Computed values

compound; system; theory; remark; result
SnF4(001); "ligand transfer F* + TiCl4 → Cl* + TiFCl3, which hands Cl to a top Sn atom (originally bonded to 6 F; already with 1 Cl in place of as many F), 1.65 nm² cell"; r2SCAN+rVV10; the saddle may be that of another motion; "zero-point correction to the activation barrier (from the adsorbed state) 0.02 eV; zero-point correction to the transition-state energy (relative to the separated reactants) 0.03 eV"
gaseous Si(CF3)Cl2; name: dichloro(trifluoromethyl)silicon; G0W0@ωB97X-D3(BJ)//ωB97X-D3(BJ); not checked against measurements; "binding energy of occupied level 7 (counted from the highest, with levels of like energy grouped) 13.9 eV; binding energy of occupied level 8 (counted from the highest, with levels of like energy grouped) 14.0 eV; binding energy of occupied level 9 (counted from the highest, with levels of like energy grouped) 14.8 eV; binding energy of occupied level 10 (counted from the highest, with levels of like energy grouped) 15.1 eV; binding energy of occupied level 11 (counted from the highest, with levels of like energy grouped) 15.4 eV; binding energy of occupied level 12 (counted from the highest, with levels of like energy grouped) 16.0 eV"